A freestanding 2.97-nm-thick (111)-oriented thin film of niobium (No. 229) (31-atomic-layer-thick film) was studied in r²SCAN (remark: this method missed its lab check on elements' work functions), where its WF equals 3.82 eV. Within r²SCAN, Ag on Al's site in Al3Sc (Pm-3m) (remark: not checked against measurements) is found to have a heat of solution of silver (references: bulk Ag and bulk Al) of 0.15 eV. TaN (P-6m2) (WC-type structure, in tension along [2-1-10], other stresses relaxed) was studied in GGA-PBEsol (remark: not checked against measurements), where its ε<sub>eng</sub> at peak tensile stress equals 25 %. Bis(dimethylamino)dimethylsilane adsorbed on disordered RuO2 layer on Ru(0001), with 3.8 OH per nm² (a model of ruthenium's native oxide) (1.57 nm² cell) was studied in r2SCAN+rVV10 (remark: includes a change of the surface's moments; includes a rearrangement of the surface; one patch of a glass that a learned potential made), where its minimum interatomic distance between N of the adsorbed molecule and Ru of the substrate surface equals 2.16 angstrom, its maximum fractional increase in the molecule's Si-N bond length upon adsorption equals 9 % and its net QTAIM (Bader) charge of the adsorbed species equals 0.33 e. Within transition-state theory on rev-vdW-DF2//r2SCAN+rVV10, the reaction OH* + BuNH2 → C4H10N* + H2O (BuNH2 = butylamine) on amorphous HfO<sub>2</sub> surface bearing 6.7 OH groups per nm² (A = 1.19 nm², P = 10 Pa) (remark: this method missed its lab check on sticking probabilities; one patch of a glass that a learned potential made) is found to have an Arrhenius activation energy of the surface reaction starting from the adsorbed state at 250 °C of 1.10 eV, a common logarithm of the forward reaction rate coefficient (per second, from the adsorbed state) at 250 °C of 2.2, a log10(k<sub>rev</sub>/s⁻¹) at 250 °C of 11.2 and a log10 of the reaction probability at 250 °C of -6.5. Within harmonic transition-state theory on optB88-vdW//rev-vdW-DF2, the reaction MoCp(CO)* → Mo(CO)* + (Cp)* on Mo(110) (remark: the same calculation in rev-vdW-DF2 missed its lab check on barriers) is found to have a log10(k<sub>rev</sub>/s⁻¹) at 300 °C, per site at unit coverages of 6.7. the gas-phase DEA reaction GaCl<sub>3</sub>(C<sub>2</sub>H<sub>4</sub>) + e⁻ → GaCl<sub>2</sub>(C<sub>2</sub>H<sub>4</sub>) + Cl⁻ was studied in PBE0-D3(BJ)//ωB97X-D3(BJ) (remark: not checked against measurements), where its thermochemical threshold at 0 K equals 0.45 eV. CO-covered Si-terminated CoSi<sub>2</sub>(111) (slab cell with a surface area of 1.12 nm²) was studied in rev-vdW-DF2 (remark: not checked against measurements; the surface itself rearranges; at best metastable in rev-vdW-DF2; a forced packing, past saturation), where its integral adsorption energy per adsorbate at 14.3 nm⁻² (negative if bound) equals -0.49 eV. Within HSE06 on r2SCAN+rVV10 geometries, monoclinic (P21/c) HfO2 with Ca on 3.12% of the cation sites, compensating vacancies on 1.56% of the O sites and uncompensated vacancies on 1.56% of the O sites (stress-free, one quasi-random Hf31CaO62 cell) (remark: not checked against measurements) is found to have a total energy relative to the ferroelectric orthorhombic phase (Pca21) of -57.7 meV per formula unit. Within r2SCAN+rVV10, wurtzite GaN with 8.33% Gd on the cation sublattice (σ = 0, Ga<sub>44</sub>Gd<sub>4</sub>N<sub>48</sub> SQS (one configuration), homogeneous P reversal, wurtzite → h-BN-like → inverted wurtzite) (remark: not checked against measurements) is found to have an energy barrier to polarisation reversal, ΔE<sub>b</sub> of 423.0 meV per formula unit and a ΔE(reversed − initial), same dopant site occupancy of 0.5 meV per formula unit. Within r²SCAN, an In atom (bonded to 6 O; to 7 O without the defect; 2.39 Å from the defect) at an O vacancy (charge +2; the missing O was bonded to 3 In and 1 Ga; nearest metals In at 2.1 Å, Ga at 2.1 Å, In at 2.4 Å, In at 2.7 Å and Ga at 3.1 Å) in amorphous indium gallium oxide with an atomic In:Ga ratio of 2:1 (remark: not checked against measurements; a learned potential made the glass; without the cell's charged background, about 0.2 eV higher per unit of positive charge; with the core hole its sign may differ) is found to have an initial-state ΔBE(In 1s) vs. the In mean in the defect-free film of -0.15 eV and an In 1s binding energy shift in the initial-state approximation, relative to the same atom without the defect of -0.17 eV. The reaction MoCl4* + H2 → MoHCl3* + HCl on a-Si<sub>3</sub>N<sub>4</sub> with chemisorbed MoCl<sub>4</sub> (NH<sub>2</sub>: 4.3 nm⁻², NH: 4.3 nm⁻², formed via N-H* + MoCl<sub>5</sub> → N-MoCl<sub>4</sub>* + HCl) (in-plane cell area 1.16 nm²) was studied in r2SCAN+rVV10 (remark: not checked against measurements; its edge-sharing tetrahedra may be unusually reactive; one patch of a glass that a learned potential made; the precursor's own reaction is doubtful; the slab has a lower form), where its energy barrier with respect to the adsorbed state equals 0.92 eV, its apparent activation energy relative to the separated reactants equals 0.84 eV, its ΔE<sub>r</sub> for non-interacting reactants going to non-interacting products equals 0.94 eV and its reaction energy from the separated reactants to the separated products, with the surface annealed equals 0.68 eV. The reaction (O)2HfCl2* + H2O → (O)2HfCl(OH)* + HCl (co-reactant's ligand exchange; following O-H* + HfCl4 → O-HfCl3* + HCl and then O-H* + O-HfCl3* → (O)2HfCl2* + HCl; the grafted Hf is bonded to two O and one OH of the surface) on amorphous SiO<sub>2</sub> with 4.1 OH groups per square nanometer (in-plane supercell area 1.45 nm²) was studied in rev-vdW-DF2//r2SCAN+rVV10 (remark: r2SCAN+rVV10 missed its lab check on barriers; no saddle was found; one patch of a glass that a learned potential made), where its activation energy with respect to the adsorbed reactant equals 1.35 eV. a coherent epitaxial Nb film on Fe(100) was studied in GGA-PBEsol (remark: the same calculation in r2SCAN+rVV10 missed its lab check on wetting; the program warned about an electronic state), where its binding energy per atom of the first monolayer relative to free atoms (positive = bound) equals 7.89 eV. Within RPBE//r2SCAN+rVV10, the reaction O-H* + O-Zr(C5H5)(NMe2)2* → (O)2Zr(C5H5)(NMe2)* + HNMe2 (later ligand exchange; following O-H* + ZrCp(NMe2)3 → O-Zr(C5H5)(NMe2)2* + HNMe2; the grafted Zr is bonded to two O of the surface) on hydroxylated monoclinic ZrO<sub>2</sub>(-111) with 4.5 bridging OH/nm² (in-plane supercell area 1.33 nm²) (remark: r2SCAN+rVV10 missed its lab check on barriers; a higher saddle may lie on the way; may be largely strain) is found to have an energy barrier of 0.31 eV and an activation energy of the reverse reaction starting from the adsorbed products of 0.74 eV. An In atom (bonded to 6 O; 2.85 Å from the defect) at interstitial H (charge +1; as a hydroxyl; nearest metals In at 2.6 Å, In at 2.6 Å, In at 2.8 Å, Ga at 3.3 Å and In at 3.3 Å) in InGaZnO<sub>4</sub> in the amorphous phase was studied in r²SCAN (remark: such values missed their lab check, which had only other elements; a learned potential made the glass), where its C_Q (e²qQ/h) of ¹¹⁵In equals 219 MHz and its EFG asymmetry parameter η equals 0.76. An In atom (neighbours O at 2.06, 2.26, 2.30, 2.37 and 2.40 Å; H at 1.73 Å; nearest metal Ga at 2.94 Å; 1.73 Å from the defect) at an O vacancy holding one H (charge +1; as H on metal; the missing O was bonded to 4 In; nearest metals In at 2.1 Å, In at 2.2 Å, In at 2.3 Å, In at 3.0 Å and Ga at 3.3 Å) in amorphous indium gallium oxide with an atomic In:Ga ratio of 3:1 was studied in HSE06 ΔSCF on r2SCAN geometries (remark: not checked against measurements; a learned potential made the glass; without the cell's charged background, about 0.2 eV higher per unit of positive charge), where its In 3d core-level binding energy shift relative to the In average in the defect-free film equals 0.39 eV. AlH(CH3)Cl adsorbed on Al-terminated Al3Ta(110) was studied in rev-vdW-DF2 (remark: this method missed its lab check on binding energies), where its adsorption Gibbs free energy ΔG<sub>ads</sub>(T, p) at T = 200 °C and p = 10 Pa, harmonic approximation equals -0.65 eV, its adsorption Gibbs free energy ΔG<sub>ads</sub>(T, p) at T = 300 °C and p = 10 Pa, harmonic approximation equals -0.38 eV and its adsorption Gibbs free energy ΔG<sub>ads</sub>(T, p) at T = 400 °C and p = 10 Pa, harmonic approximation equals -0.11 eV. the reaction H2* + F* → HF* + H* on Rh(111) was studied in optB88-vdW//rev-vdW-DF2 (remark: the same calculation in rev-vdW-DF2 missed its lab check), where its ΔE‡ from the separately adsorbed reactants equals 0.19 eV. thermal ALD of NiSi on Ni/Si-terminated NiSi(111) from NiCp2, then Si2Cl6, then H2 (doses: 10 Pa for 2 s then 100 Pa for 10 s then 100 Pa for 10 s, with 5 s purges) was studied in a mean-field microkinetic model on rev-vdW-DF2 (worse than guessing on published processes) (remark: this model missed its lab check; the model has no sink for the precursor's carbon, so any that stays limits growth; no growth of NiSi, with solid C favoured; that may be false, as this functional puts deposition too far uphill), where its net Ni GPC at 200 °C equals 0.00 atoms/nm² and its net Si GPC at 200 °C equals 0.00 atoms/nm². Within ωB97M-V//ωB97X-D3(BJ), gaseous W(CF3)Cl5 (name: pentachloro(trifluoromethyl)tungsten) (remark: not checked against measurements; far from the other functionals) is found to have an adiabatic electron affinity of 4.48 eV and an E(neutral) − E(anion) at the anion's equilibrium geometry of 4.77 eV. Within BEEF-vdW on rev-vdW-DF2 geometries, an ordered monolayer of the thiol C2H6S (R-SH → RS* + ½ H2, R = ethyl) on clean silver (111) surface (coverage 4.63 molecules nm⁻², 1 per surface cell) (remark: not checked against measurements; without the metal adatoms that real thiolates bind) is found to have a per-molecule reaction energy ΔE<sub>r</sub> (from the uncoated surface and gaseous reactant, ΔE<sub>r</sub> < 0 favorable) of -0.44 eV. the gas-phase reaction Al(iPr-amd)Cl2 → Al(CH3)Cl2 + CH3CH(CH3)NCNCH(CH3)CH3 (iPr-amd: N,N'-diisopropylacetamidinate) was studied in r2SCAN+rVV10//PBE0-D3(BJ) (remark: not checked against measurements), where its 298 K enthalpy of reaction equals 281.2 kJ mol⁻¹. An O atom (bonded to 4 In; 3.02 Å from the defect) at interstitial H (charge -1; as a hydroxyl; nearest metals Zn at 2.3 Å, Zn at 2.5 Å, Zn at 2.7 Å, In at 2.7 Å and In at 2.8 Å) in amorphous 4:2:3 indium-gallium-zinc oxide was studied in r²SCAN (remark: not checked against measurements; a learned potential made the glass; it may ionize in a larger cell; metals trap two of the electrons, and in HSE06 such forms are almost never as stable as charge +1; without the cell's charged background, about 0.2 eV higher per unit of positive charge; with the core hole its sign may differ), where its initial-state ΔBE(O 1s) vs. the O mean in the defect-free film equals 0.67 eV and its O 1s binding energy shift in the initial-state approximation, relative to the same atom without the defect equals -0.05 eV. Si-terminated TaSi<sub>2</sub>(10-12) with one Si atom in the surface plane replaced by Mo (optimized geometry has Mo off its nominal site) was studied in rev-vdW-DF2 (remark: this method missed its lab check on pure metals), where its substitution energy of Mo for Si relative to bulk Mo and bulk Si equals 2.42 eV and its E<sub>seg</sub> (vs. equivalent site 4.2 Å deep, negative when this site is preferred) equals 0.31 eV. Within harmonic transition-state theory on RPBE//rev-vdW-DF2, the surface dissociation step IrI<sub>2</sub>* + * → IrI* + I* on Al/Ir-terminated IrAl(110) is found to have a log10 of the forward rate constant in s⁻¹ at 200 °C of 5.6, a log10 of the forward rate constant in s⁻¹ at 300 °C of 6.9, a log10 of the forward rate constant in s⁻¹ at 400 °C of 7.7 and a log10(k<sub>rev</sub>/s⁻¹) at 300 °C, per site at unit coverages of 8.6. wurtzite AlN with Nd on 25% of the cation sites (stress-free, one quasi-random Al36Nd12N48 cell) was studied in r²SCAN (remark: not checked against measurements), where its a-axis length equals 3.306 angstrom and its c equals 5.245 angstrom. the monoclinic Hf<sub>0.5</sub>Zr<sub>0.5</sub>O<sub>2</sub> (P21/c) (011) surface (with water at a chemical potential of -1.5 eV from a free molecule's energy at 0 K, lowest termination found) was studied in r2SCAN+rVV10 (remark: this method missed its lab check), where its surface energy equals 1.53 J/m². the gas-phase reaction ZrCp2Me2 + NH3 → ZrCpMe2(NH2) + CpH was studied in PBE0-D3(BJ), where its transition-state imaginary wavenumber (magnitude) equals 765 1/cm, its r‡(N···H), breaking equals 1.531 angstrom, its r‡(Zr···C), breaking equals 3.785 angstrom, its transition-state C-H bond length (bond being formed) equals 1.263 angstrom and its transition-state Zr-N bond length (bond being formed) equals 2.165 angstrom. Tricarbonyl(trimethylenemethane)ruthenium adsorbed on a full inhibitor layer of trimethoxy(propyl)silane (bound by Si(nPr)(OMe)3 → SiC5H13O2* + CH3O*; 1.7 per nm²), less one molecule per cell, on pristine (100) surface of TiN (A = 1.78 nm², P = 10 Pa) was studied in transition-state theory on optB88-vdW//r2SCAN+rVV10 (remark: not checked against measurements; with estimated vibrations), where its log10 θ<sub>eq</sub> of the intact molecule at 250 °C, neglecting reactions equals -0.5. gaseous ReO3Br⁻ (doublet, anion of: bromotrioxorhenium) was studied in ωB97X-D3(BJ), where its zero-point energy correction equals 0.261 eV, its lowest harmonic vibrational frequency equals 84 1/cm and its largest harmonic wavenumber equals 1017 1/cm. Within RPBE on rescaled r2SCAN geometries, cleavage on the (111) plane of Al (Fm-3m) (cut between atomic planes 2.30 Å apart) (remark: not checked against measurements) is found to have a Griffith work of fracture after relaxation in a 1×1 in-plane cell (both fracture surfaces together) of 1.505 J/m^2, a rigid decohesion energy (sum over both surfaces, no relaxation) of 1.508 J/m^2 and a σ<sub>max</sub> of the rigid traction–separation curve (estimated at the r²SCAN peak position) of 10.9 GPa.